First-principles data

- aqueous Si-O scission with H₃PO₄ as the etching species (Si(OSiH₃)(OH)₂-OSiH₃ cluster for SiO₂), 1 M etchant, 2 more waters treated explicitly, associative channel: ωB97M-V/SMD//B3LYP-D4 (remark: this method missed its lab check) electronic energy of the product complex relative to the separated reactants -33.9 kJ/mol
- breaking of the germanium–germanium bond in GeH₂(OH)-GeH₃ (a molecular model of germanium) by the OH⁻ anion with the N(CH₃)₄⁺ cation in water, associative route in 1 M pre-associated etchant with 3 extra explicit solvent waters: ωB97M-V/SMD//B3LYP-D4 (remark: this method missed its lab check) electronic energy of the product complex relative to the separated reactants -49.5 kJ/mol
- aqueous cleavage of the Si-O bond of Si(OH)₃-OSi(CH₃)₃ (a cluster model of a silylated oxide or low-k film) by water, associative pathway in pure water, 3 extra explicit H2O: ωB97M-V/SMD//B3LYP-D4 (remark: this method missed its lab check) electronic energy of the product complex relative to the separated reactants -26.4 kJ/mol
- acid hydrolysis of the Si-C bond of SiF₃-CH₂F by H₃O⁺ in water (cluster model of an as-deposited or plasma-treated low-k film), 1 M etchant, 3 more waters treated explicitly, associative channel: ωB97M-V/SMD//B3LYP-D4 (remark: this method missed its lab check; probably too high, as the hydronium must stay beside the bond) electronic energy of the product complex relative to the separated reactants -127.3 kJ/mol
- Si–Ge bond oxidation by peracetic acid in water (SiF₃–Ge(GeH₃)₃ cluster model of SiGe), multistep oxidation in 1 M etchant with 3 extra explicit solvent waters: ωB97M-V/SMD//B3LYP-D4 (remark: this method missed its lab check) electronic energy of the product complex relative to the separated reactants -508.4 kJ/mol